Computed values

Within r2SCAN+rVV10, Si2H6 adsorbed on bare Ir(111) (coverage 0.98 per nm², reacted: split into Si2H2 (on Ir) and 4 × H (on Ir), 4 Si-H bonds opened) is found to have a length of the shortest adsorbate-to-surface Si-Ir bond of 2.26 Å and a length of the shortest adsorbate-to-surface H-Ir bond of 1.60 Å. Within rev-vdW-DF2, SiClCH₃(ads) on IrSi(011) (b < a < c setting) with outermost Si layer (remark: some starts fell apart, so it may be short-lived) is found to have a d(Si_ads–Ir_surf), shortest of 2.32 Å, a d(Cl_ads–Si_surf), shortest of 2.43 Å, a C-H bond length of the adsorbed species of 1.10 Å, a C-Si bond length of the adsorbed species of 1.87 Å and a Si-Cl bond length of the adsorbed species of 2.27 Å.